Calculated properties

Q: What does PBEsol+D3(BJ) give for triclinic Na2TlBiI4Br2 [No. 1] (remark: doubtful: it includes the strain energy of another functional's geometry)?
A: The excess enthalpy over a mechanical mixture of R3 Na2TlBiI6 and R3 Na2TlBiBr6 is 6.328 meV per atom.

Task: estimate the r²SCAN+D4 result for triclinic Na2TlBiIBr5 [No. 1] (remark: doubtful: it includes the strain energy of another functional's geometry).
Answer: excess enthalpy over a mechanical mixture of R3 Na2TlBiI6 and R3 Na2TlBiBr6 6.952 meV per atom